Simulation summary

[r2SCAN] rhombohedral AgBa2TlI6 in R3, lattice fixed to that of KBa2TlI6 (remark: without LO-TO splitting): highest-frequency Γ mode without LO–TO splitting = 100 cm-1
[PET-OMat-S (machine-learned potential)] tetragonal Hf4IrAu in P4/mmm, +3% strain applied along the [001] axis (remark: without LO-TO splitting): highest-frequency Γ mode without LO–TO splitting = 163 cm-1
[HSE06] rhombohedral KLuIn2Br6 in R3 (remark: without LO-TO splitting): highest-frequency Γ mode without LO–TO splitting = 161 cm-1
[HSE06] gamma-cesium lead triiodide in Pnma, -2.4% strain applied along the [100] axis (remark: without LO-TO splitting): highest-frequency Γ mode without LO–TO splitting = 115 cm-1
[r2SCAN] rhombohedral ordered ZnAl0.5Ga1.5O4 in R-3m (remark: without LO-TO splitting): highest-frequency Γ mode without LO–TO splitting = 725 cm-1
[HSE06+D3(BJ)] 1T-platinum diselenide (remark: doubtful: it relaxed to a cell whose proportions differ from the given one's by over 8%; without LO-TO splitting): highest-frequency Γ mode without LO–TO splitting = 241 cm-1
[r2SCAN] orthorhombic BAl2N3 in Cmc21 (remark: without LO-TO splitting): highest-frequency Γ mode without LO–TO splitting = 910 cm-1
[PBEsol] orthorhombic tantala (Ta2O5) in Cmmm, biaxially strained by +1.6% in the (010) plane (remark: without LO-TO splitting): highest-frequency Γ mode without LO–TO splitting = 844 cm-1
[PET-OMAD-S (machine-learned potential)] monoclinic Ba2SrCu3O6 in C2/m (remark: without LO-TO splitting): highest-frequency Γ mode without LO–TO splitting = 454 cm-1
[PET-OMat-S (machine-learned potential)] rhombohedral Ga2Al5As2Sb5 in R3m, +2.4% strain applied along the [0001] axis (remark: without LO-TO splitting): highest-frequency Γ mode without LO–TO splitting = 336 cm-1
[SevenNet-0+D3(BJ) (machine-learned potential)] monoclinic CaHfSiO5 in C2/c (remark: without LO-TO splitting): highest-frequency Γ mode without LO–TO splitting = 949 cm-1
[LDA] rhombohedral SrGeS2 in R-3m (remark: without LO-TO splitting): highest-frequency Γ mode without LO–TO splitting = 258 cm-1
[HISS] tetragonal Rb2TeBr4I2 in I4/m (remark: without LO-TO splitting): highest-frequency Γ mode without LO–TO splitting = 179 cm-1
[vdW-DF2] tetragonal YTeBr in P4/nmm (remark: without LO-TO splitting): highest-frequency Γ mode without LO–TO splitting = 178 cm-1
[MACE-MPA-0 (machine-learned potential)] orthorhombic MnFeB2 in Amm2, biaxially strained by +3% in the (001) plane (remark: without LO-TO splitting): highest-frequency Γ mode without LO–TO splitting = 658 cm-1
[PBEsol] tetragonal GePbCSn in P-4m2 (remark: without LO-TO splitting): highest-frequency Γ mode without LO–TO splitting = 472 cm-1
[optPBE-vdW] hexagonal W2P3 in P-6m2 (remark: without LO-TO splitting): highest-frequency Γ mode without LO–TO splitting = 522 cm-1
[PET-OMat-S (machine-learned potential)] trigonal Ir2Cd3 in P-3m1, lattice fixed to that of Ir2In3 (remark: without LO-TO splitting): highest-frequency Γ mode without LO–TO splitting = 216 cm-1
[Hartree-Fock] tetragonal La2Mn2O3Te2 in I4/mmm (remark: without LO-TO splitting): highest-frequency Γ mode without LO–TO splitting = 474 cm-1
[PET-MAD-S 1.6 (machine-learned potential)] tetragonal Nb3Mo2Pd in P4/mmm (remark: without LO-TO splitting): highest-frequency Γ mode without LO–TO splitting = 243 cm-1
[PBEsol] MnIrRhSn in Pmmm (remark: not the ground state; without LO-TO splitting): highest-frequency Γ mode without LO–TO splitting = 230 cm-1
[PET-OMat-S (machine-learned potential)] rhombohedral Pb3CdS2Se2 in R3m (remark: without LO-TO splitting): highest-frequency Γ mode without LO–TO splitting = 218 cm-1
[LDA] monoclinic ordered PbCdS1.5Te0.5 in Pm (remark: without LO-TO splitting): highest-frequency Γ mode without LO–TO splitting = 296 cm-1
[SevenNet-0+D3(BJ) (machine-learned potential)] Ga4PAsSb2 in Pmm2, -1.5% uniaxial strain along [010] (remark: without LO-TO splitting): highest-frequency Γ mode without LO–TO splitting = 321 cm-1
[PET-OMAD-S (machine-learned potential)] tetragonal ordered W0.75Mo0.25Si2 in P4/mmm (remark: without LO-TO splitting): highest-frequency Γ mode without LO–TO splitting = 424 cm-1
[r2SCAN] trigonal CaSnSeO6 in P312 (remark: without LO-TO splitting): highest-frequency Γ mode without LO–TO splitting = 681 cm-1
[PBEsol] Zn3In2O6 in R3m, +3% biaxial strain in the (0001) plane, other dimensions held (remark: without LO-TO splitting): highest-frequency Γ mode without LO–TO splitting = 608 cm-1
[HSE06] LiO2 in P21/c (remark: without LO-TO splitting): highest-frequency Γ mode without LO–TO splitting = 1316 cm-1
[r2SCAN] RbNa2SbO4 in I-42m, +1% biaxial strain in the (001) plane (remark: without LO-TO splitting): highest-frequency Γ mode without LO–TO splitting = 714 cm-1
[rev-vdW-DF2] AlB2-type zirconium diboride (remark: without LO-TO splitting): highest-frequency Γ mode without LO–TO splitting = 772 cm-1
[rVV10] rhombohedral SnGeBi2Te5 in R3m (remark: without LO-TO splitting): highest-frequency Γ mode without LO–TO splitting = 161 cm-1
[vdW-DF3-opt2] tetragonal LaPt2Cu2 in P4/mmm (remark: without LO-TO splitting): highest-frequency Γ mode without LO–TO splitting = 242 cm-1